DFT results

According to r²SCAN+rVV10, Y3ScO6 (R3) (temperature: 300) has a phonon thermal conductivity along the c axis at 300 K from r2SCAN Boltzmann transport calculations of 8.74 W/mK.